When AgInAsCl [P3m1, #156] (+2% equibiaxial strain in (0001), other strain components zero) is calculated with PET-MAD-S 1.6 (machine-learned potential), the strain energy Es is 6.815 meV per atom and the average in-plane stress (tensile positive) is 1.862 GPa.
We ran DFT-PBEsol on Mg3Zn2O5 [R-3m] (-2% uniaxial strain along [1-100]) and found that its strain energy Es is 3.177 meV per atom and its longitudinal stress in uniaxial tension (+) or compression (−) is -5.411 GPa.
When Ti2SeS [Pmm2, #25] (+3.6% equibiaxial strain in (010), other strain components zero) is calculated with SevenNet-l3i5 (machine-learned potential), the strain energy Es is 35.90 meV per atom and the average in-plane stress (tensile positive) is 9.078 GPa.
When Ba2TiOF6 [Cc, #9] (under uniaxial strain of +1.5% in the [010] direction) is calculated with DFT-PBEsol, the strain energy Es is 0.609 meV per atom and the longitudinal stress in uniaxial tension (+) or compression (−) is 0.875 GPa.